Computed values

With r2SCAN+rVV10//rev-vdW-DF2, we obtain for the Mo(321) slab with adsorbed Al(acac)(CH₃)₂ (acac: acetylacetonate) (remark: the same calculation in rev-vdW-DF2 missed its lab check on binding energies; some starts fell apart, so it may be short-lived) an adsorption free energy in the harmonic approximation at 200 °C and 10 Pa of -2.58 eV, an adsorption free energy in the harmonic approximation at 300 °C and 10 Pa of -2.24 eV and an adsorption free energy in the harmonic approximation at 400 °C and 10 Pa of -1.92 eV.